Calculated properties

compound, space group, system, theory, result
Fe-Al compound FeAl, Pm-3m, "(110) slab, thickness t = 10.2 Å", PBE, density of states within about 0.2 eV of the Fermi level 1.008 states/eV per atom; spin polarisation near the Fermi level -54.71 %; largest spin moment on one atom 1.957 μB
ScBN2, Pmc21, -, PBEsol, formation energy -1.15 eV per atom